crystal, case, functional, remark, "common logarithm of the forward reaction rate coefficient (per second, from the adsorbed state) at 250 °C"
aminated monoclinic HfO2(001) with 3.8 × 10¹⁴ cm⁻² bridging NH2 and 3.8 × 10¹⁴ cm⁻² bridging OH, "reaction O-H* + MoO2Cl2 → O-MoO2Cl* + HCl, 1.06 nm² surface unit cell, gas-phase pressure of 10 Pa", transition-state theory on HSE06-D3(BJ)//r2SCAN+rVV10, r2SCAN+rVV10 missed its lab check on sticking probabilities; a lower path may exist; the products lie above the transition state; the saddle may be that of another motion; the slab has a lower form; with estimated vibrations, 0.2